DFT results

Ba4PBiO (I4mm) was studied in r²SCAN+rVV10, where its hole mass (harmonic mean over directions) equals 0.313 m_e.
Within HISS, CoPSe (Pca21) (remark: doubtful) is found to have a hole mass (harmonic mean over directions) of 0.314 m_e.
Sb2SeTe2 (No. 2) was studied in LAK, where its hole mass (harmonic mean over directions) equals 0.096 m_e.
Within DFT-LDA, ordered Hf0.5Ti0.5Pd2O6 (No. 12) (remark: doubtful) is found to have a hole mass (harmonic mean over directions) of 1.226 m_e.
Ca2MgAsSb (No. 36) was studied in r²SCAN+D3(BJ), where its hole mass (harmonic mean over directions) equals 0.830 m_e.
A free-standing 2D crystal of arsenic trioxide (No. 5) (2L) was studied in BEEF-vdW, where its hole mass (harmonic mean over directions) equals 1.162 m_e.
Within r²SCAN+D3(BJ), Hf2SnS5Se (No. 8) (remark: doubtful) is found to have a hole mass (harmonic mean over directions) of 0.514 m_e.
Within r2SCAN meta-GGA, germanium diselenide (No. 92) is found to have a hole mass (harmonic mean over directions) of 0.674 m_e.
Within HSE06 hybrid DFT, LiCd2GaSe4 (No. 121) is found to have a hole mass (harmonic mean over directions) of 0.397 m_e.
A free-standing 2D crystal of LuScS2Br2 (No. 25) (2L) was studied in r²SCAN+D3(BJ) (remark: doubtful), where its hole mass (harmonic mean over directions) equals 0.473 m_e.
pseudobrookite-type Sc2TiO5 was studied in DFT (PBEsol), where its hole mass (harmonic mean over directions) equals 1.372 m_e.
Within DFT (PBEsol), ordered ZnW0.5Mo0.5N2 (No. 187) (remark: doubtful: the gap is so narrow that the bands may be inverted) is found to have a hole mass (harmonic mean over directions) of 0.734 m_e.
InGa5Se5S (Cm) was studied in mBJ, where its hole mass (harmonic mean over directions) equals 0.438 m_e.
KRuO3 (No. 14) was studied in r2SCAN meta-GGA (remark: doubtful), where its hole mass (harmonic mean over directions) equals 5.451 m_e.
Within HLE17, ordered Mg0.5Hg0.5PbSSe (No. 10) is found to have a hole mass (harmonic mean over directions) of 0.606 m_e.
BeCdSe2 (No. 122) was studied in r2SCAN meta-GGA, where its hole mass (harmonic mean over directions) equals 0.414 m_e.